First-principles data

Crystal & Symmetry & Theory & Compression modulus [GPa] \\
\hline
MnIn7As8S32 & I-4 & r²SCAN+rVV10 & 23 \\